crystal  space group  functional  result
orthorhombic BiBrCdSe2(101) slab  #62  HSE06, with the vacuum from r2SCAN+rVV10  IP_HSE06 6.37 eV; electron affinity χ of the lowest-energy surface calculated with HSE06 4.08 eV
rhombohedral Hg2InO6Ta(10-14) slab  #148  HSE06, with the vacuum from r2SCAN+rVV10  IP_HSE06 7.04 eV; E_vac − E_C (HSE06) 4.47 eV
orthorhombic aluminum monoxycarbide(010) slab  #26  HSE06, with the vacuum from r2SCAN  IP_HSE06 4.57 eV; E_vac − E_C (HSE06) 0.99 eV
orthorhombic Ba2P2Zn(100) slab  #72  HSE06, with the vacuum from r2SCAN+rVV10  IP_HSE06 2.79 eV; E_vac − E_C (HSE06) 1.57 eV